Simulation summary

With r2SCAN, we obtain for AgNbO3 in #161 a 4d-projected electron count per Ag site in the occupied bands of 9.9, a centroid of the occupied Ag 4d PDOS (E_VBM = 0) of -1.25 eV, a 4d-projected electron count per Nb site in the occupied bands of 2.6, a centroid of the occupied Nb 4d PDOS (E_VBM = 0) of -4.42 eV, a 2p-projected electron count per O site in the occupied bands of 4.9 and a centroid of the occupied O 2p PDOS (E_VBM = 0) of -3.08 eV. Calculations on LaY2Cu6 in #191 with r2SCAN yield a 5d-projected electron count per La site in the occupied bands of 2.5, an occupied La 5d band centre relative to EF of -2.42 eV, a 4f-projected electron count per La site in the occupied bands of 0.2, an occupied La 4f band centre relative to EF of -1.93 eV, a 4d-projected electron count per Y site in the occupied bands of 2.2 and an occupied Y 4d band centre relative to EF of -2.30 eV. With r²SCAN+rVV10, we obtain for lorandite (TlAsS2) a 3p-projected electron count per S site in the occupied bands of 4.5 and a centroid of the occupied S 3p PDOS (E_VBM = 0) of -2.51 eV. With r2SCAN, we obtain for Ca3NiAg in #11 a 3d-projected electron count per Ni site in the occupied bands of 9.1, an occupied Ni 3d band centre relative to EF of -1.67 eV, a 4d-projected electron count per Ag site in the occupied bands of 9.9 and an occupied Ag 4d band centre relative to EF of -5.11 eV. Calculations on Cs3AsO4 in #62 with r2SCAN yield a 2p-projected electron count per O site in the occupied bands of 5.1 and a centroid of the occupied O 2p PDOS (E_VBM = 0) of -1.38 eV. Calculations on ZnNiMoO(PO4)2 in #62 with r²SCAN+U yield a 3d-projected electron count per Zn site in the occupied bands of 10, a centroid of the occupied Zn 3d PDOS (E_VBM = 0) of -6.59 eV, a 3d-projected electron count per Ni site in the occupied bands of 8.2, a centroid of the occupied Ni 3d PDOS (E_VBM = 0) of -3.63 eV, a 4d-projected electron count per Mo site in the occupied bands of 3.7 and a centroid of the occupied Mo 4d PDOS (E_VBM = 0) of -4.21 eV. With r2SCAN, we obtain for La18Co28In3 in #139 a 5s-projected electron count per In site in the occupied bands of 1.2, an occupied In 5s band centre relative to EF of -5.15 eV, a 5p-projected electron count per In site in the occupied bands of 2.1 and an occupied In 5p band centre relative to EF of -1.40 eV. With r2SCAN, we obtain for elpasolite Cs2KAlF6 in #225 a 5p-projected electron count per Cs site in the occupied bands of 5.9, a centroid of the occupied Cs 5p PDOS (E_VBM = 0) of -4.44 eV, a 3p-projected electron count per K site in the occupied bands of 6.0, a centroid of the occupied K 3p PDOS (E_VBM = 0) of -9.71 eV, a 3p-projected electron count per Al site in the occupied bands of 0.5 and a centroid of the occupied Al 3p PDOS (E_VBM = 0) of -2.68 eV. Calculations on MnPdGe in #189 with r2SCAN yield a 4p-projected electron count per Ge site in the occupied bands of 3.2 and an occupied Ge 4p band centre relative to EF of -3.89 eV. With r2SCAN, we obtain for Ti3TaN4 in #221 a 3d-projected electron count per Ti site in the occupied bands of 2.5, an occupied Ti 3d band centre relative to EF of -3.92 eV, a 5d-projected electron count per Ta site in the occupied bands of 3.2, an occupied Ta 5d band centre relative to EF of -5.22 eV, a 2p-projected electron count per N site in the occupied bands of 4.2 and an occupied N 2p band centre relative to EF of -5.99 eV. With r²SCAN+rVV10, we obtain for Cs3AgMg2Br8 in #164 a 5p-projected electron count per Cs site in the occupied bands of 6.0, a centroid of the occupied Cs 5p PDOS (E_VBM = 0) of -6.85 eV, a 4d-projected electron count per Ag site in the occupied bands of 9.9, a centroid of the occupied Ag 4d PDOS (E_VBM = 0) of -1.73 eV, a 4p-projected electron count per Br site in the occupied bands of 5.7 and a centroid of the occupied Br 4p PDOS (E_VBM = 0) of -1.41 eV. With r2SCAN, we obtain for La5Co2Zn2 in #64 a 3d-projected electron count per Zn site in the occupied bands of 9.9 and an occupied Zn 3d band centre relative to EF of -7.23 eV. With r²SCAN+rVV10, we obtain for Sn3TeSe3 in #11 a 5s-projected electron count per Sn site in the occupied bands of 1.7, an occupied Sn 5s band centre relative to EF of -6.53 eV, a 5p-projected electron count per Sn site in the occupied bands of 2.0, a 5s-projected electron count per Te site in the occupied bands of 1.8, an occupied Te 5s band centre relative to EF of -11.44 eV and a 5p-projected electron count per Te site in the occupied bands of 4.3. With r2SCAN, we obtain for ErFe4Ge2 in Pnnm a 5d-projected electron count per Er site in the occupied bands of 2.4, an occupied Er 5d band centre relative to EF of -2.64 eV, a 3d-projected electron count per Fe site in the occupied bands of 6.8, an occupied Fe 3d band centre relative to EF of -2.46 eV, a 4s-projected electron count per Ge site in the occupied bands of 1.4 and an occupied Ge 4s band centre relative to EF of -9.46 eV. With r²SCAN+rVV10, we obtain for orthorhombic PdS2 in Pbca a 4d-projected electron count per Pd site in the occupied bands of 8.9, a centroid of the occupied Pd 4d PDOS (E_VBM = 0) of -3.62 eV, a 3p-projected electron count per S site in the occupied bands of 4.2 and a centroid of the occupied S 3p PDOS (E_VBM = 0) of -4.99 eV. Calculations on ordered Na1.5Li0.5USe3 in #12 with r²SCAN+rVV10 yield a 6d-projected electron count per U site in the occupied bands of 2.4, a 5f-projected electron count per U site in the occupied bands of 2.9, an occupied U 5f band centre relative to EF of -1.07 eV, a 4p-projected electron count per Se site in the occupied bands of 4.7 and an occupied Se 4p band centre relative to EF of -2.78 eV. With r2SCAN, we obtain for ZrRhIn5 in P4/mmm a 4d-projected electron count per Zr site in the occupied bands of 3.3, an occupied Zr 4d band centre relative to EF of -2.30 eV, a 4d-projected electron count per Rh site in the occupied bands of 8.5, an occupied Rh 4d band centre relative to EF of -2.77 eV, a 5s-projected electron count per In site in the occupied bands of 1.0 and an occupied In 5s band centre relative to EF of -6.35 eV. Calculations on Sr2La3CoFe4O15 in #160 with r²SCAN+U yield a 3d-projected electron count per Fe site in the occupied bands of 5.6, an occupied Fe 3d band centre relative to EF of -5.89 eV, a 2p-projected electron count per O site in the occupied bands of 5.0 and an occupied O 2p band centre relative to EF of -2.83 eV. With r2SCAN, we obtain for Mn2RuN in #160 a 3d-projected electron count per Mn site in the occupied bands of 5.4, an occupied Mn 3d band centre relative to EF of -2.99 eV, a 4d-projected electron count per Ru site in the occupied bands of 7.3, an occupied Ru 4d band centre relative to EF of -2.52 eV, a 2p-projected electron count per N site in the occupied bands of 4.3 and an occupied N 2p band centre relative to EF of -5.60 eV. With r²SCAN+rVV10, we obtain for ClF3 in #62 a 3p-projected electron count per Cl site in the occupied bands of 3.4, a centroid of the occupied Cl 3p PDOS (E_VBM = 0) of -4.68 eV, a 2p-projected electron count per F site in the occupied bands of 5.3 and a centroid of the occupied F 2p PDOS (E_VBM = 0) of -3.45 eV. With r2SCAN, we obtain for Ni12Al3Sn in #123 a 5p-projected electron count per Sn site in the occupied bands of 2.9 and an occupied Sn 5p band centre relative to EF of -4.70 eV. With r2SCAN, we obtain for Ba2Au2Sn3 in Cmcm a 5p-projected electron count per Sn site in the occupied bands of 3.3 and an occupied Sn 5p band centre relative to EF of -2.16 eV. With r2SCAN, we obtain for Cs2AcU3O12 in #166 a 6d-projected electron count per U site in the occupied bands of 1.7, an occupied U 6d band centre relative to EF of -3.13 eV, a 5f-projected electron count per U site in the occupied bands of 2.5, an occupied U 5f band centre relative to EF of -1.80 eV, a 2p-projected electron count per O site in the occupied bands of 4.5 and an occupied O 2p band centre relative to EF of -2.01 eV. With r²SCAN+rVV10, we obtain for ordered VSe0.5S1.5 in #12 a 3d-projected electron count per V site in the occupied bands of 3.7, an occupied V 3d band centre relative to EF of -2.86 eV, a 4p-projected electron count per Se site in the occupied bands of 4.4, an occupied Se 4p band centre relative to EF of -3.09 eV, a 3p-projected electron count per S site in the occupied bands of 4.5 and an occupied S 3p band centre relative to EF of -3.55 eV.